Computed values

HISS predicts that Al substituting for Si close to the interface of SiO2 with the polar 4H-SiC surfaces (1.4 Å into the 4H-SiC from interface 2, the C face, (000-1), of 4H-SiC against SiO2, at a site bonded to 4 C) (remark: one site in one model; one charge is only metastable; includes a wider rearrangement of the stack; the same calculation in HSE06 missed its lab check) has an ε(+1/0) − E_VBM, 4H-SiC of -0.68 eV.